Calculated properties

We ran r²SCANh on a carbon dopant on an oxygen site (C_{O}) (site 3 of 3) in SrTa4O11 (P6_322, No. 182) (on 1 of 22 sublattice sites) (remark: doubtful: differences from other cells or methods may come from unequal k-meshes, smearings or other settings) and found that its max. atomic spin moment ms is 0.773 Bohr magnetons. When Ag2GeTe3 (Cm, No. 8) is calculated with MS-PBEl, the density of states within about 0.4 eV of the Fermi energy is 0.263 states/eV per atom. When a (100)-oriented surface of Hf2RuGe2 (P4/mbm, No. 127) (film 9.6 angstroms in thickness) is calculated with DFT-PBEsol, the calculated electronic band gap is 0.00 eV. We ran rev-vdW-DF2 on a (10-10)-oriented surface of Sc6RhAs2 (P-62m, No. 189) (film 19.0 angstroms in thickness) and found that its WF is 3.04 eV. We ran SCAN+rVV10 on a magnesium dopant on an indium site (Mg_{In}) (site 1 of 2) in Pt12PdIn3 (P4/mmm, No. 123) (on 1 of 6 sublattice sites) (remark: doubtful: it includes the strain energy of another functional's geometry) and found that its substitutional energy is -1.18 eV. We ran hybrid DFT (HSE06) on La2Co4SiGeN2 (Amm2, No. 38) and found that its net spin moment is 0.78 μ_B/atom. When a neutral arsenic monovacancy (V_{As}) (site 1 of 3) in In2Al5P4As3 (R3m, No. 160) (42-site supercell) is calculated with DFT (r2SCAN), the mean outward NN displacement Δr around the defect is -0.317 Å and the largest displacement of a host atom is 0.474 Å. When a (010)-oriented surface of KGeF2Cl (P2_1/m, No. 11) (film 5.9 angstroms in thickness) is calculated with r²SCAN+D3(BJ), the ionisation energy is 6.34 eV. We ran RPA@r²SCAN on Nb4TaAlMo2 (P4/mmm, No. 123) and found that its formation energy referenced to the Fm-3m phases of Nb2AlMo and Nb2TaMo is -20.48 meV per atom. When an arsenic dopant on a tellurium site (As_{Te}) in magnesium telluride (Imm2, No. 44) (doped at 1 in 16, biaxially strained by +0.5% in the (110) plane) is calculated with DFT-PBEsol (remark: doubtful: the moment doesn't fit the electron count, so bands are partly filled on this k-mesh), the total magnetic moment per cell is 0.506 Bohr magnetons and the max. atomic spin moment ms is 0.094 Bohr magnetons. We ran DFT (LDA) on a (010)-oriented surface of Cd2HgO3 (Imm2, No. 44) (film 21.7 angstroms in thickness) and found that its WF is 6.00 eV. When a (110)-oriented surface of RhPt2Al3 (P4/mmm, No. 123) (film 8.2 angstroms in thickness) is calculated with DFT-PBEsol, the WF is 4.96 eV.